Computed values

* bare, unpassivated (-111) surface of the monoclinic polymorph of ZrO2, surface Zr atom (bonded to 6 O, and to F of the adsorbate; 1.1 Å below the adsorbate-free surface's top heavy atom) beside intact adsorbed XeF2, 0.75 nm⁻² coverage: r2SCAN+rVV10 (remark: at best metastable, as a reacted form is lower) Zr-O bond length (min) 2.07 angstrom, length of the longest zirconium–oxygen bond 2.32 angstrom, Zr–F bond length to the adsorbate 2.29 angstrom
* Ru(chd)(CO)3 adsorbed on Ru(10-15) precovered with 5.9 CO per nm², 1.69 nm² cell, chd: 1,3-cyclohexadiene: rev-vdW-DF2 (remark: this method missed its lab check on clean surfaces) adsorbate binding energy (negative = attractive) -3.89 eV
* HfO4Zr in Pc, v(O)-v(O), on the O site with 2 Hf + 1 Zr neighbours at a mean 2.11 Å and the O site with 2 Hf + 2 Zr neighbours at a mean 2.19 Å, net spin 1 μB at charge -1 and 0 μB at charge -2, metastable configuration at charge -1: HISS (remark: one charge is never the lowest (negative U); the host also self-traps holes; such values missed their lab check) FWHM at 0 K of the luminescence from hole capture by a centre of charge -2 0.40 eV
* TiCp(NMe2)3 adsorbed on bare C54-TiSi2(001), coverage 0.64 per nm², reacted: split into TiC6H18N3 (on Si and Ti) and C5H5 (on Ti), 5 Ti-C bonds opened and 1 Ti-H bond formed: optB88-vdW (remark: not checked against measurements; the thin slab distorts; the surface is metastable, as it has a lower form; other products may be lower) energy change on reactive adsorption of the gas-phase molecule (negative if exothermic) -2.89 eV
* bare Ir(111) surface, ordered monolayer of the carboxylic acid C12H24O3 (R-COOH → RCOO* + ½ H2, R = 11-hydroxyundecyl): BEEF-vdW on rev-vdW-DF2 geometries (remark: this kind of calculation missed its lab check) most stable coverage by energy per molecule (among 3.93, 4.49 and 5.24) 4.49 molecules/nm²
* amorphous InGaZnO4 of low density (5.53 g/cm³), Zn atom (neighbours O at 1.91, 1.96 and 2.17 Å; H at 1.59 Å; nearest metal In at 2.96 Å; 1.59 Å from the defect) at two interstitial H from a split H2 (charge 0; as one H on metal and a hydroxyl; the metals nearest to either H are Zn at 1.6 Å, Ga at 2.4 Å, Zn at 2.5 Å, Ga at 2.6 Å and Zn at 2.7 Å): LAK ΔSCF on r2SCAN geometries (remark: not checked against measurements; a learned potential made the glass) ΔBE(Zn 2p) relative to the Zn mean in the defect-free film -0.36 eV
* amorphous In-Ga-Zn-O (In:Ga:Zn = 3:2:1), O atom (bonded to 2 In and 1 Ga; 2.88 Å from the defect) at interstitial H (charge -1; as H on metal; nearest metals Zn at 1.8 Å, In at 1.9 Å, Ga at 2.6 Å, Ga at 3.0 Å and In at 3.0 Å): HSE06 on r2SCAN geometries (remark: such values missed their lab check; a learned potential made the glass; usually not the lowest form at this charge) C_Q (e²qQ/h) of ¹⁷O 5.14 MHz
* surface reaction Ni(CH2CHCH2)2(ads) → Ni(CH2CHCH2)(ads) + CH2CHCH2(ads) on Al/Ni-terminated NiAl(110) with preadsorbed Ni at a coverage of 22.4 nm⁻², cell cross-section 0.94 nm^2: harmonic transition-state theory on RPBE//rev-vdW-DF2 (remark: the barrier may be too high, as the path starts above the reactants' lowest state; the saddle has no imaginary mode on a rigid slab; the surface itself rearranges; the layer rearranges into a higher form than its reference, and a lower one may exist; the saddle is mainly another motion than the bond's breaking; may be too fast, as any rise to the separated fragments isn't counted) base-10 logarithm of the reactive sticking coefficient at 300 °C 0.0
* SiH3CH3 adsorbed on Si-terminated NbSi2(10-12) precovered with 7.8 CH3O per nm², 1.53 nm² cell: rev-vdW-DF2 (remark: a rough estimate, and no saddle; the path's top lies elsewhere) energy required to push the molecule through the adsorbed layer, relative to the gas 0.53 eV
* amorphous InZnO_x (In/Zn = 1/3), O atom (bonded to 4 Zn; 3.89 Å from the defect) at an O vacancy (charge +2; the missing O was bonded to 4 Zn; nearest metals Zn at 1.5 Å, Zn at 1.9 Å, Zn at 2.8 Å, Zn at 2.9 Å and Zn at 3.0 Å): HSE06 on r2SCAN geometries (remark: such values missed their lab check; a learned potential made the glass; includes a lasting rearrangement of the glass) C_Q (e²qQ/h) of ¹⁷O 1.22 MHz
* amorphous In-Ga-Zn-O (In:Ga:Zn = 1:3:2), metal with the most spin at an O vacancy holding one H (charge 0; with one electron trapped on metals): LAK on r2SCAN geometries (remark: not checked against measurements; a learned potential made the glass; the isotropic part lacks core polarization; such forms are almost never the stable ones) isotropic ¹¹⁵In hfcc, mean across 4 sites where it is In 4699 MHz, minimum ¹¹⁵In a_iso across the 4 sites where that metal is indium 2660 MHz, isotropic hyperfine coupling constant (hfcc) of indium-115, maximum for the 4 sites in which that atom is indium 6766 MHz, 1σ scatter of the indium-115 isotropic hyperfine interaction over 4 sites where that metal is In 1677 MHz
* amorphous InZnO_x (In/Zn = 2/1), O atom (of a hydroxyl; neighbours In at 2.13 Å (which has 6 O), In at 2.16 Å (6 O); H at 0.992 Å; 0.99 Å from the defect) at interstitial H (charge +1; as a hydroxyl; nearest metals In at 2.6 Å, In at 2.7 Å, In at 3.0 Å, In at 3.1 Å and In at 3.1 Å): LAK ΔSCF on r2SCAN geometries (remark: a learned potential made the glass; includes a lasting rearrangement of the glass; without the cell's charged background, about 0.2 eV higher per unit of positive charge) ΔBE(O 1s) relative to the O mean in the defect-free film 1.02 eV